First-principles data

Task: estimate the RPBE//rev-vdW-DF2 result for the dissociation of adsorbed AlH(CH$_3$)$_2$ into adsorbed AlH(CH$_3$) and CH$_3$ on Al-terminated Al$_3$Ta(110) with 7.2 preadsorbed Br atoms per nm² (1.4 nm² cell) (remark: the layer has a lower arrangement that the search missed; the surface itself rearranges; counts from the reactant's rearranged layer; the top may be too high, as its layer is in a higher form than the reactant's; may include a further rebuilding of the surface; any barrier to entering the layer is left out).
Answer: apparent activation energy relative to the gas-phase reactant 0.69 eV

Q: What does rev-vdW-DF2 give for the reaction Ru(acac)2(CO)2* → Ru(acac)(CO)2* + acac* on Al-terminated RuAl(100) precovered with 4.3 C2H5 per nm² (1.61 nm² cell, acac: acetylacetonate) (remark: this method missed its lab check on clean surfaces' barriers; any barrier to entering the layer is left out; only an estimate, as no saddle converged)?
A: The apparent activation energy relative to the gas-phase reactant is -0.99 eV.

Task: estimate the r²SCAN+rVV10//rev-vdW-DF2 result for the reaction Rh(EtCp)(cod)* → Rh(cyclo[CCH2CH2CHCHCH2CH2CH])(EtCp)* + H* on Rh(211) precovered with 11.2 H per nm² (1.78 nm² cell, cod: 1,5-cyclooctadiene) (remark: the same calculation in rev-vdW-DF2 missed its lab check on clean surfaces' barriers; the barrier may be too high, as the path starts above the reactants' lowest state; the slab's lower magnetic state isn't used).
Answer: apparent activation energy relative to the gas-phase reactant -2.37 eV and E$_{TS}$(covered) − E$_{TS}$(clean), both relative to the gas phase 1.06 eV

Task: estimate the rev-vdW-DF2 result for the reaction H$_2$* → 2 H* on Al-terminated Al$_3$Ti(110) precovered with 11.4 Cl per nm² (1.4 nm² cell) (remark: this method missed its lab check on clean surfaces' barriers; the layer has a lower arrangement that the search missed; the barrier may be far too high, as the path may not begin at the reactant's lowest pose; the surface itself rearranges; may include a further rebuilding of the surface; a lower path may have been missed; DFT didn't follow the whole path).
Answer: apparent activation energy relative to the gas-phase reactant 0.69 eV

Q: What does RPBE//rev-vdW-DF2 give for the reaction AlCpI2* → AlI2* + (Cp)* on Al/Rh-terminated RhAl(110) (remark: the barrier may be far too high, as the path may not begin at the reactant's lowest pose; only an estimate, as no saddle converged)?
A: The apparent activation energy relative to the gas-phase reactant is -0.70 eV.

Q: What does optB88-vdW//rev-vdW-DF2 give for the reaction TaF5* → TaF4* + F* on Si-terminated TaSi2(10-12) precovered with 15.7 F per nm² (1.53 nm² cell) (remark: the same calculation in rev-vdW-DF2 missed its lab check on clean surfaces' barriers; the layer has a lower arrangement that the search missed; the surface itself rearranges; counts from the reactant's rearranged layer; the search may have missed a lower arrangement of the layer; may include a further rebuilding of the surface; any barrier to entering the layer is left out)?
A: The apparent activation energy relative to the gas-phase reactant is -0.30 eV.

Task: estimate the rev-vdW-DF2 result for SiH$_2$I$_2$* → SiH$_2$I* + I* on Si-terminated IrSi(011) (b < a < c) with 8.9 Cl nm⁻² preadsorbed (1.57 nm² cell) (remark: this method missed its lab check on clean surfaces' barriers; any barrier to entering the layer is left out; DFT didn't follow the whole path).
Answer: apparent activation energy relative to the gas-phase reactant 0.22 eV

Task: estimate the RPBE//rev-vdW-DF2 result for Si$_3$H$_8$* dissociation into SiH$_3$SiHSiH$_3$* and H* on Si-terminated Mo$_3$Si(110) with 8.9 preadsorbed Cl atoms per nm² (1.35 nm² cell) (remark: the saddle has no imaginary mode on a rigid slab; the layer rearranges into a higher form than its reference, and a lower one may exist; the barrier may be too low, as DFT didn't follow the whole path; the saddle is mainly another motion than the bond's breaking).
Answer: apparent activation energy relative to the gas-phase reactant 3.92 eV

Q: What does r²SCAN+rVV10//rev-vdW-DF2 give for the splitting of N$_2$H$_4$* into 2 NH$_2$* on the iridium (111) facet bearing an acetylacetonate (acac) adlayer of 3.1 ligands per nm² (1.61 nm² cell, acac: acetylacetonate) (remark: the same calculation in rev-vdW-DF2 missed its lab check on clean surfaces' barriers; the layer has a lower arrangement that the search missed; the search may have missed a lower arrangement of the layer; any barrier to entering the layer is left out)?
A: The apparent activation energy relative to the gas-phase reactant is -1.25 eV.

Q: What does RPBE//rev-vdW-DF2 give for the reaction CH$_3$CH$_2$OH* → CH$_2$CH$_2$OH* + H* on Ru(0001) precovered with 0.6 p-cymene per nm² (1.59 nm² cell, cymene: p-cymene) (remark: any barrier to entering the layer is left out)?
A: The apparent activation energy relative to the gas-phase reactant is 0.98 eV.

Q: What does rev-vdW-DF2 give for CH$_3$CH$_2$I(ads) → C$_2$H$_5$(ads) + I(ads) on Mo(110) at a CH$_2$CHCH$_2$ precoverage of 2.7 nm⁻² (1.12 nm² cell) (remark: this method missed its lab check on clean surfaces' barriers; any barrier to entering the layer is left out)?
A: The apparent activation energy relative to the gas-phase reactant is -0.83 eV.

Task: estimate the r²SCAN+rVV10//rev-vdW-DF2 result for the decomposition of Si$_3$H$_8$* to SiH$_3$SiH$_2$SiH$_2$* + H* over Ni/Si-terminated NiSi(111) in the presence of coadsorbed CH$_2$CHCH$_2$ (1.7 nm⁻²) (1.16 nm² cell) (remark: the same calculation in rev-vdW-DF2 missed its lab check on clean surfaces' barriers; the saddle has no imaginary mode on a rigid slab; any barrier to entering the layer is left out; the saddle is mainly another motion than the bond's breaking).
Answer: apparent activation energy relative to the gas-phase reactant -0.53 eV

Task: estimate the optB88-vdW//rev-vdW-DF2 result for SiH$_2$I$_2$(ads) → SiH$_2$I(ads) + I(ads) on acac-precovered (2.6 nm⁻²) Co/Si-terminated CoSi(100) (1.56 nm² cell, acac: acetylacetonate) (remark: the same calculation in rev-vdW-DF2 missed its lab check on clean surfaces' barriers).
Answer: apparent activation energy relative to the gas-phase reactant -1.07 eV

Task: estimate the RPBE//rev-vdW-DF2 result for the reaction SiH3N(CH3)2* → SiH2N(CH3)2* + H* on Si-terminated tetragonal WSi2(112) precovered with 4.0 N(CH3)2 per nm² (1.24 nm² cell).
Answer: apparent activation energy relative to the gas-phase reactant 2.44 eV

Q: What does rev-vdW-DF2 give for the reaction Al(hfac)Cl2* → AlCl2* + hfac* on Al/Cu-terminated θ-CuAl2(101) (hfac: hexafluoroacetylacetonate) (remark: this method missed its lab check; DFT didn't follow the whole path)?
A: The apparent activation energy relative to the gas-phase reactant is -0.70 eV.

Q: What does rev-vdW-DF2 give for AlH(CH$_3$)$_2$* → AlH(CH$_3$)* + CH$_3$* over IrAl(110) terminated by Al and Ir, F precoverage 9.8 nm⁻² (1.02 nm² cell) (remark: this method missed its lab check on clean surfaces' barriers; the layer has a lower arrangement that the search missed; the saddle has no imaginary mode on a rigid slab; the surface itself rearranges; the layer rearranges into a higher form than its reference, and a lower one may exist; the search may have missed a lower arrangement of the layer; may include a further rebuilding of the surface)?
A: The apparent activation energy relative to the gas-phase reactant is -3.88 eV.

Task: estimate the r²SCAN+rVV10//rev-vdW-DF2 result for the reaction RuF5* → RuF4* + F* on Ru/Si-terminated CsCl-type RuSi(110) precovered with 16.5 Ru per nm² (0.97 nm² cell) (remark: the same calculation in rev-vdW-DF2 missed its lab check on clean surfaces' barriers).
Answer: apparent activation energy relative to the gas-phase reactant -5.45 eV

Q: What does rev-vdW-DF2 give for the reaction Al(C2H5)3* → Al(C2H5)2* + C2H5* on Al-terminated γ-TiAl(110) precovered with 8.8 CH3 per nm² (1.37 nm² cell) (remark: this method missed its lab check on clean surfaces' barriers; the layer has a lower arrangement that the search missed; the surface itself rearranges; the search may have missed a lower arrangement of the layer; may include a further rebuilding of the surface; the layer is metastable)?
A: The apparent activation energy relative to the gas-phase reactant is 0.57 eV.

Q: What does RPBE//rev-vdW-DF2 give for loss of the acetylacetonate ligand from Al(acac)Cl2* giving AlCl2* + acac* on Al-terminated NiAl(100) (acac: acetylacetonate) (remark: DFT didn't follow the whole path)?
A: The apparent activation energy relative to the gas-phase reactant is -0.99 eV.

Q: What does optB88-vdW//rev-vdW-DF2 give for scission of surface-bound SiI$_3$OCH(CH$_3$)$_2$ into surface-bound CH$_3$CH(CH$_3$)O and SiI$_3$ on the Si/Ti termination of Ti$_5$Si$_3$(0001) (remark: the same calculation in rev-vdW-DF2 missed its lab check; the program warned about an electronic state; it probably has a faster way to split; further bonds break past the saddle)?
A: The apparent activation energy relative to the gas-phase reactant is -2.85 eV.